Computed values

Calculations on an O atom (bonded to 3 In and 1 Zn; 3.43 Å from the defect) at an O vacancy with one H 2.5 Å away (charge -1; as H on metal; the missing O was bonded to 3 In and 1 Zn; the metals nearest to the vacant site are In at 1.6 Å, In at 1.8 Å, Zn at 2.7 Å, In at 2.7 Å and In at 3.3 Å) in amorphous oxide with a metal composition of In:Ga:Zn = 5:1:3 with HSE06 on r²SCAN geometries (remark: such values missed their lab check; a learned potential made the glass; metals trap two of the electrons, and in HSE06 such forms are almost never as stable as charge +1) yield an oxygen-17 quadrupolar coupling C_Q of 2.39 MHz. With LAK on r²SCAN geometries, we obtain for an O atom (of a hydroxyl; neighbours Zn at 2.07 Å (which has 4 O), In at 2.17 Å (5 O), Zn at 2.21 Å (4 O); H at 0.974 Å; 0.97 Å from the defect) at an O vacancy holding two H (charge +2; as one H on metal and a hydroxyl; the missing O was bonded to 2 In and 2 Zn; nearest metals In at 2.1 Å, Zn at 2.1 Å, Zn at 2.4 Å, In at 2.8 Å and Zn at 3.0 Å) in amorphous In-Zn oxide (In:Zn = 1:2) (remark: such values missed their lab check; a learned potential made the glass) an oxygen-17 quadrupolar coupling C_Q of -6.49 MHz and a quadrupolar asymmetry parameter ηQ of 0.19. Calculations on an O atom (bonded to 2 In and 2 Zn; 2.77 Å from the defect) at an O vacancy (charge +2; the missing O was bonded to 2 In and 1 Zn; nearest metals Zn at 2.1 Å, In at 2.4 Å, In at 2.8 Å, Zn at 3.1 Å and Zn at 3.1 Å) in amorphous oxide with a metal composition of In:Ga:Zn = 2:1:3 with HSE06 on r²SCAN geometries (remark: such values missed their lab check; a learned potential made the glass; includes a lasting rearrangement of the glass) yield an oxygen-17 quadrupolar coupling C_Q of -2.28 MHz. Calculations on an O atom (bonded to 4 In; 3.57 Å from the defect) at an O vacancy with one H 2.8 Å away (charge -1; as H on metal; the missing O was bonded to 3 In and 1 Ga; the metals nearest to the vacant site are Ga at 1.4 Å, In at 2.0 Å, In at 2.5 Å, In at 3.6 Å and Ga at 3.9 Å) in amorphous In-Ga-Zn oxide (In:Ga:Zn = 3:1:1) with LAK on r²SCAN geometries (remark: such values missed their lab check; a learned potential made the glass; metals trap two of the electrons, and in HSE06 such forms are almost never as stable as charge +1) yield an oxygen-17 quadrupolar coupling C_Q of -2.14 MHz. With LAK on r²SCAN geometries, we obtain for an O atom (of a hydroxyl; neighbours Ga at 2.01 Å (which has 5 O), In at 2.20 Å (6 O); H at 0.973 Å; 0.97 Å from the defect) at interstitial H (charge -1; as a hydroxyl; nearest metals Ga at 2.4 Å, Ga at 2.6 Å, In at 2.7 Å, Ga at 2.9 Å and In at 2.9 Å) in amorphous In-Ga-O with In:Ga = 1:2 (remark: such values missed their lab check; a learned potential made the glass; metals trap two of the electrons, and in HSE06 such forms are almost never as stable as charge +1; includes a lasting rearrangement of the glass) an oxygen-17 quadrupolar coupling C_Q of -7.10 MHz and a quadrupolar asymmetry parameter ηQ of 0.28. With DFT (r2SCAN), we obtain for an O atom (bonded to 3 Ga; 3.83 Å from the defect) at an O vacancy holding one H (charge +1; as H on metal; the missing O was bonded to 3 Ga; nearest metals Ga at 2.0 Å, Ga at 2.0 Å, Ga at 2.2 Å, Ga at 3.1 Å and Ga at 3.3 Å) in a-Ga2O3 (remark: such values missed their lab check; a learned potential made the glass) an oxygen-17 quadrupolar coupling C_Q of 5.82 MHz and a quadrupolar asymmetry parameter ηQ of 0.62. With DFT (r2SCAN), we obtain for an O atom (bonded to 2 In and 2 Ga; 2.34 Å from the defect) at an O vacancy holding one H (charge -1; as H on metal; the missing O was bonded to 1 In, 2 Ga and 1 Zn; nearest metals Ga at 1.8 Å, In at 1.9 Å, Ga at 2.3 Å, Zn at 2.3 Å and Ga at 3.5 Å) in amorphous In-Ga-Zn oxide (In:Ga:Zn = 3:2:1) (remark: such values missed their lab check; a learned potential made the glass; metals trap two of the electrons, and in HSE06 such forms are almost never as stable as charge +1) an oxygen-17 quadrupolar coupling C_Q of -3.21 MHz and a quadrupolar asymmetry parameter ηQ of 0.31. With HSE06 on r²SCAN geometries, we obtain for an O atom (bonded to 1 In and 2 Ga; 2.70 Å from the defect) at an O vacancy (charge +2; the missing O was bonded to 3 Ga; nearest metals Ga at 2.2 Å, Ga at 2.3 Å, Ga at 2.3 Å, Ga at 3.4 Å and In at 3.4 Å) in amorphous In-Ga-O with In:Ga = 1:5 (remark: such values missed their lab check; a learned potential made the glass) an oxygen-17 quadrupolar coupling C_Q of 6.20 MHz. With HSE06 on r²SCAN geometries, we obtain for an O atom (bonded to 4 In; 2.84 Å from the defect) at an O vacancy holding one H (charge -1; as H on metal; the missing O was bonded to 3 In; nearest metals In at 1.7 Å, In at 1.9 Å, In at 2.2 Å, In at 3.3 Å and In at 3.7 Å) in amorphous In-Zn-O with In:Zn = 2:1 (remark: such values missed their lab check; a learned potential made the glass; it may ionize in a larger cell; metals trap two of the electrons, and in HSE06 such forms are almost never as stable as charge +1) an oxygen-17 quadrupolar coupling C_Q of -1.87 MHz. With LAK on r²SCAN geometries, we obtain for an O atom (bonded to 1 In and 2 Zn; 3.81 Å from the defect) at interstitial H (charge +1; as a hydroxyl; nearest metals Ga at 2.4 Å, In at 2.6 Å, Zn at 2.9 Å, In at 3.1 Å and In at 3.2 Å) in amorphous oxide with a metal composition of In:Ga:Zn = 5:1:6 (remark: such values missed their lab check; a learned potential made the glass; the sign means little, as η is near 1) an oxygen-17 quadrupolar coupling C_Q of -2.97 MHz. With HSE06 on r²SCAN geometries, we obtain for an O atom (bonded to 1 In and 2 Ga; 3.32 Å from the defect) at an O vacancy (charge +2; the missing O was bonded to 2 In and 1 Ga; nearest metals In at 2.3 Å, In at 2.4 Å, Ga at 3.3 Å, In at 3.4 Å and In at 3.6 Å) in amorphous In-Ga-O with In:Ga = 1:1 (remark: such values missed their lab check; a learned potential made the glass) an oxygen-17 quadrupolar coupling C_Q of 5.58 MHz. Calculations on an O atom (bonded to 3 In and 1 Ga; 3.36 Å from the defect) at an O vacancy holding two H (charge +2; as one H on metal and a hydroxyl; the missing O was bonded to 1 In and 2 Ga; nearest metals Ga at 1.8 Å, Ga at 2.0 Å, In at 2.6 Å, In at 3.3 Å and In at 3.3 Å) in amorphous In-Ga-O with In:Ga = 2:1 with DFT (r2SCAN) (remark: such values missed their lab check; a learned potential made the glass; includes a lasting rearrangement of the glass) yield an oxygen-17 quadrupolar coupling C_Q of -2.11 MHz and a quadrupolar asymmetry parameter ηQ of 0.53. With LAK on r²SCAN geometries, we obtain for an O atom (bonded to 1 In and 2 Ga; 2.91 Å from the defect) at an O vacancy (charge +2; the missing O was bonded to 3 In and 1 Ga; nearest metals In at 2.1 Å, Ga at 2.4 Å, In at 2.5 Å, In at 2.7 Å and Ga at 3.3 Å) in amorphous In-Ga-O with In:Ga = 3:1 (remark: such values missed their lab check; a learned potential made the glass; the sign means little, as η is near 1) an oxygen-17 quadrupolar coupling C_Q of 4.31 MHz. Calculations on an O atom (bonded to 2 Ga and 1 Zn; 3.64 Å from the defect) at interstitial H (charge -1; as a hydroxyl; nearest metals Zn at 2.3 Å, Ga at 2.4 Å, Zn at 2.9 Å, Ga at 2.9 Å and Ga at 3.1 Å) in amorphous Ga-Zn-O with Ga:Zn = 2:1 with HSE06 on r²SCAN geometries (remark: such values missed their lab check; a learned potential made the glass; metals trap two of the electrons; includes a lasting rearrangement of the glass) yield an oxygen-17 quadrupolar coupling C_Q of 5.65 MHz. With DFT (r2SCAN), we obtain for an O atom (bonded to 2 In and 2 Ga; 2.80 Å from the defect) at an O vacancy with one H 4.1 Å away (charge -1; as H on metal; the missing O was bonded to 2 Ga and 1 Zn; the metals nearest to the vacant site are In at 2.0 Å, In at 2.1 Å, In at 2.4 Å, Ga at 2.8 Å and Ga at 3.5 Å) in amorphous InGaZnO4 (remark: such values missed their lab check; a learned potential made the glass; it may ionize in a larger cell; metals trap two of the electrons, and in HSE06 such forms are almost never as stable as charge +1) an oxygen-17 quadrupolar coupling C_Q of -2.08 MHz and a quadrupolar asymmetry parameter ηQ of 0.53. With HSE06 on r²SCAN geometries, we obtain for an O atom (bonded to 1 In and 3 Zn; to 1 In and 2 Zn without the defect; 3.88 Å from the defect) at an O vacancy (charge +2; the missing O was bonded to 1 In and 2 Zn; nearest metals Zn at 2.0 Å, Zn at 2.4 Å, In at 2.7 Å, Ga at 3.1 Å and Ga at 3.5 Å) in amorphous oxide with a metal composition of In:Ga:Zn = 1:1:2 (remark: such values missed their lab check; a learned potential made the glass) an oxygen-17 quadrupolar coupling C_Q of -4.08 MHz.